Crystal & Space group & System & observed & Functional & Remark & EA [eV] \\
\hline
SnSb2Se2Te2 & R3m & sheet, 2 layers & - & r²SCAN+rVV10 & doubtful & 5.06 \\
Ge$_2$CO$_2$ & I$\bar{4}$m2 & two-dimensional crystal, 4L & - & HSE & - & 5.57 \\
BiSbSeTe$_2$ & R3m & two-dimensional crystal, 1L & - & r²SCAN+D3(BJ) & doubtful & 4.25 \\
open-framework silicon (Si24) & - & (001) facet, d$_{slab}$ = 6.4 Å, hydrogen termination & - & GGA-PBEsol & - & 3.88 \\
Sb2Se3 & Pnma & sheet, 3 layers & Sb2Se3 (Pnma): electron affinity 4.15 eV & HSE03 & - & 4.16 \\
monoclinic InGaO3 & C2/m & (001) surface, 11.8 Å film & - & PBEsol+D3 & - & 5.90 \\
(110)-oriented CsKS surface & F$\bar{4}$3m & thickness t = 8.2 Å & - & PBE+D3(BJ) & - & 1.62 \\
hafnium diselenide (HfSe$_2$) & P6$_3$/mmc & two-dimensional crystal, 2L & - & DFT-LDA & - & 5.89 \\